crystal	symmetry	system	theory	remark	result
reaction RhCl(CO)2* → RhCl(CO)* + CO* on Si-terminated MnP-type RhSi(011) (axes b < a < c) precovered with 3.8 N(CH3)2 per nm²	-	supercell area of 1.58 nm²	harmonic transition-state theory on r2SCAN+rVV10//rev-vdW-DF2	the same calculation in rev-vdW-DF2 missed its lab check on clean surfaces' barriers; may be too fast, as any rise to the separated fragments isn't counted	decadic logarithm of the forward rate coefficient in s⁻¹ at 200 °C 2.2; decadic logarithm of the forward rate coefficient in s⁻¹ at 300 °C 4.1; decadic logarithm of the forward rate coefficient in s⁻¹ at 400 °C 5.5; log10 of the reactive sticking probability at 300 °C, assuming no blocking by the layer 0.0
yttrium and tantalum co-doped HfO2, monoclinic P21/c polymorph, 6.25% and 6.25% of cation sites respectively	-	Hf28Y2Ta2O64 SQS supercell, one configuration, matched to the polar phase's (001) plane at +2% biaxial strain, own lowest-energy orientation	DFT (PBEsol)	not checked against measurements	total energy difference with respect to the Pca2_1 ferroelectric film -85.1 meV per formula unit
surface reaction SiH2I2* → SiH2I* + I* on silicon-terminated tetragonal WSi2(112) precovered with 9.6 CO/nm²	-	supercell area of 1.24 nm²	optB88-vdW//rev-vdW-DF2	the same calculation in rev-vdW-DF2 missed its lab check on clean surfaces' barriers; the layer has a lower arrangement that the search missed; the barrier may be too high, as the path starts above the reactants' lowest state; the surface itself rearranges; counts from the reactant's rearranged layer; the top may be too high, as its layer is in a higher form than the reactant's; the search may have missed a lower arrangement of the layer; may include a further rebuilding of the surface; the layer is metastable; only an estimate, as no saddle converged	transition-state energy relative to the gas-phase reactant 1.07 eV
interstitial Ta atom in OSG (SiCOH) with two methyl groups per three Si atoms	-	in charge state +2, EF = (E_VBM + E_CBM)/2, averaged over the most favourable site per cell	PBEsol on r2SCAN geometries	not checked against measurements; the glass is a bond-switching model	incorporation energy with respect to bulk Ta 5.58 eV; solution energy (atomic Ta reference) -3.35 eV
bare θ-TaN(0001), ending in Ta	-	ordered monolayer of the thiol C18H38S (R-SH → RS* + ½ H2, R = octadecyl), 4.48 molecules per nm², 1 per cell	optB88-vdW on rev-vdW-DF2 geometries	not checked against measurements; noisy by about 0.05 eV	substrate workfunction (WF) before SAM deposition 5.27 eV
the reaction Cu(acac)2* → Cu(acac)* + acac* on Al-terminated θ-CuAl2(001) precovered with 2.7 CH3CH(CH2)CH3 per nm²	-	1.83 nm² cell, acac: acetylacetonate	harmonic transition-state theory on RPBE//rev-vdW-DF2	the surface itself rearranges; the layer rearranges into a higher form than its reference, and a lower one may exist; the search may have missed a lower arrangement of the layer; may be too fast, as any rise to the separated fragments isn't counted	log10 of the reactive sticking probability at 300 °C, assuming no blocking by the layer -7.5
ZnF2(110) surface	-	ligand transfer F* + CCl4 → Cl* + CFCl3, which hands Cl to a top Zn atom (originally bonded to 5 F), 1.65 nm² supercell	rev-vdW-DF2//r2SCAN+rVV10	not checked against measurements	adsorption energy of the reactant in the initial state, negative when bound -0.57 eV; ΔE_rxn (separated reactants → separated products) -0.45 eV; reaction energy to the adsorbed products, referenced to the separated reactants, excluding desorption -1.01 eV; product desorption energy 0.56 eV
Ni solute at the Σ7(321)[-111] STGB of fcc Rh	-	areal solute density 1/0.81 nm⁻²	DFT (r2SCAN)	only its sign was checked against measurements; the host has moments that may be an artifact	Δ(2γ_int) per solute atom in the Rice-Wang model, solute at its most stable site on either fracture surface (negative = embrittling) -0.19 eV; ΔW_sep (solute at its lowest-energy fracture-surface site) -0.04 J/m2
SiCl adsorbed on Si-terminated Mo3Si(110) precovered with 14.8 N per nm²	-	1.35 nm² cell	rev-vdW-DF2	the surface itself rearranges; an adsorbed state may be short-lived; the layer has a lower arrangement that the search missed; may include a further rebuilding of the surface	shortest Si-Si bond length at the adsorbate/surface interface 2.40 Å; shortest Si–Mo bond length between adsorbate and surface 2.53 Å; shortest Cl–Mo bond length between adsorbate and surface 2.53 Å; Si-Cl bond length of the adsorbed species 2.24 Å
amorphous InZnO_x (In/Zn = 1/1)	-	O atom (bonded to 2 In and 2 Zn; 2.68 Å from the defect) at an O vacancy holding two H (charge +2; as one H on metal and a hydroxyl; the missing O was bonded to 2 In and 2 Zn; nearest metals Zn at 1.9 Å, In at 2.1 Å, Zn at 2.6 Å, In at 3.0 Å and In at 3.6 Å)	DFT (r2SCAN)	not checked against measurements; a learned potential made the glass; without the cell's charged background, about 0.2 eV higher per unit of positive charge; with the core hole its sign may differ	initial-state O 1s binding energy relative to the average for oxygen in the defect-free film 0.26 eV; O 1s binding energy shift without final-state effects, relative to the same atom in the absence of the defect 0.04 eV
β-Si3N4(0001) with 6.0 NH2 and 6.0 NH per nm²	-	band of the Si-N stretch of NH2 bonded to Si (mixed with the motion of the slab's own bonds; the higher in wavenumber of 2 such; 2 modes per cell) at the reacting site after the step Ru(chd)(CO)3 → Ru(chd)(CO)2* + CO (chd = 1,3-cyclohexadiene), 1.5 nm² cell	r2SCAN+rVV10	such values missed their lab check in r2SCAN+rVV10; the product may have lower forms	harmonic band position averaged over modes with intensities as weights 868 1/cm; harmonic wavenumber with deuterium substituted for hydrogen 825 1/cm
gas-phase ligand-exchange reaction InCl3 + Ga(CH3)3 → In(CH3)Cl2 + Ga(CH3)2Cl	-	-	PW6B95-D3(BJ)//ωB97X-D3(BJ)	not checked against measurements	298 K reaction enthalpy -51.5 kJ/mol
gas-phase dissociative electron attachment e⁻ + TiCl3(dmp) → TiCl2(dmp)⁻ + Cl	-	dmp: 3-dimethylaminopropyl	B2GP-PLYP-D3(BJ)//ωB97X-D3(BJ)	not checked against measurements	thermochemical threshold Eth(0 K) 3.11 eV
4H-SiC	P63mc	B on C's site next to S on C's site, 4H polytype, charge 0, spin 1/2, on the hexagonal site of C and the quasi-cubic site of C, about C1 symmetry, nucleus: S with 4 Si at 2.16 to 2.28 Å, part of the defect, 2.28 Å from the atom with the most spin	DD-PBE0 on HSE06 geometries	probably depends on the cell's size; the isotropic part lacks core polarization	isotropic ³³S hyperfine constant 51.9 MHz; ³³S axial hyperfine coupling constant b (where A∥ = a + 2b) 1.64 MHz
N diffusion in bulk Ir	-	-	RPBE	the same calculation in r2SCAN missed its lab check	relative energy of substitutional N, referenced to the most stable N state there 0.81 eV; ΔE(N_i) relative to the most stable N state there 0.00 eV
c-indium sesquioxide	-	pair made of titanium substituting for indium and the oxygen self-interstitial, defect charge +1, In site with CN = 6, host d(In–O) = 2.13–2.23 Å	DFT (r2SCAN)	such values missed their lab check	O 1s XPS binding energy shift from the pristine host (initial-state approximation, one atom 1.0 Å away from the defect center) 2.27 eV; O 1s XPS binding energy shift from the pristine host (initial-state approximation, one atom 1.5 Å away from the defect center) 2.70 eV; initial-state O 1s core-level shift (CLS) in binding energy vs. pristine bulk, mean over 2 atoms 2.1 Å from the defect centre 0.45 eV; O 1s XPS binding energy shift from the pristine host (initial-state approximation, one atom 2.2 Å away from the defect center) 0.38 eV; O 1s XPS binding energy shift from the pristine host (initial-state approximation, one atom 2.7 Å away from the defect center) 0.39 eV; O 1s XPS binding energy shift from the pristine host (initial-state approximation, one atom 2.9 Å away from the defect center) 0.47 eV
Cu3Al	Pmmn	free-standing 0.63 nm diameter [100] nanowire, with the a axis shorter than b, 11 atoms per repeat, as Al3Cu8	DFT (r2SCAN)	this method missed its lab check on elements' work functions	Φ 3.99 eV
gas-phase reaction NiF2 + SiH4 → NiHF + SiH3F	-	-	CCSD(T)//PBE0-D3(BJ)	not checked against measurements; the program warned about an electronic state; a large T1 diagnostic	ΔH_298K for the reaction -18.2 kJ/mol
monoclinic hafnium dioxide	-	pair made of carbon substituting for oxygen and silicon substituting for hafnium, on O bonded to 4 Hf at 2.20 Å on average, magnetization 0 μB per cell at charge 0 and 1 μB per cell at charge -1	DFT (r2SCAN)	it has rearranged away from the named sites; one charge is never the lowest (negative U); a lower electronic state was found; one vibration describes it poorly; the host also self-traps holes; from an extrapolated curve; such barriers missed their lab check, and real ones can be far lower	nonradiative hole capture barrier in the Marcus approximation, charge state -1 before capture 0.00 eV
gaseous ZnMe(hfac)	-	name: (hexafluoroacetylacetonato)(methyl)zinc	G0W0@ωB97X-D3(BJ)//ωB97X-D3(BJ)	not checked against measurements	IE of occupied level 26, numbered from the top with degenerate levels merged 24.0 eV; IE of occupied level 27, numbered from the top with degenerate levels merged 24.9 eV; IE of occupied level 28, numbered from the top with degenerate levels merged 25.9 eV; IE of occupied level 29, numbered from the top with degenerate levels merged 33.1 eV; IE of occupied level 30, numbered from the top with degenerate levels merged 38.5 eV
gaseous CoCp(OH2)	-	name: aqua(cyclopentadienyl)cobalt	binary-encounter-Bethe (BEB) theory on Hartree-Fock orbitals with an ωB97M-V threshold	not checked against measurements	total electron-impact ionization cross section at 8 eV 0.370 Å²
amorphous GaZnO_x (Ga/Zn = 2/1)	-	O atom (bonded to 2 Ga and 2 Zn; 3.87 Å from the defect) at interstitial H (charge +1; as a hydroxyl; nearest metals Ga at 2.3 Å, Ga at 2.6 Å, Ga at 2.7 Å, Ga at 3.1 Å and Ga at 3.3 Å)	DFT (r2SCAN)	not checked against measurements; a learned potential made the glass; includes a lasting rearrangement of the glass; without the cell's charged background, about 0.2 eV higher per unit of positive charge; with the core hole its sign may differ	initial-state O 1s binding energy relative to the average for oxygen in the defect-free film 0.95 eV; O 1s binding energy shift without final-state effects, relative to the same atom in the absence of the defect -0.07 eV
a shorted capacitor of polar (Pca21) Hf0.5Zr0.5O2 (111) between Ru(0001) electrodes	-	6 cation planes thick, ordered alloy, hcp Ru strained to fit the film, abrupt single-domain model, polarization counted from cubic fluorite, with Hf in place of all the outermost cations at its top interface, polarized toward the top interface, at the interface that the polarization points away from	r2SCAN+rVV10	not checked against measurements	N_contacts/A for O(film)–Ru(electrode) 11.0 per nm²; length of the shortest contact between oxygen in the film and ruthenium in the electrode 1.98 Å; interatomic distance averaged over O(film)···Ru(electrode) contacts 2.18 Å; N_contacts/A for Zr(film)–Ru(electrode) 17.7 per nm²; length of the shortest contact between zirconium in the film and ruthenium in the electrode 2.95 Å; interatomic distance averaged over Zr(film)···Ru(electrode) contacts 3.44 Å
thermal ALD of CoAl on Al/Co-terminated CoAl(110) with the dosing sequence Co(η5-C5H5)2 → AlI3 → H2	-	doses: 10 Pa for 2 s then 100 Pa for 10 s then 100 Pa for 10 s, with 5 s purges	a mean-field microkinetic model on rev-vdW-DF2 (worse than guessing on published processes)	this model missed its lab check; the model has no sink for the precursor's carbon, so any that stays limits growth; no growth of CoAl; that may be false, as this functional puts deposition too far uphill; not yet steady	net Co growth per cycle at 100 °C 0.00 atoms/nm²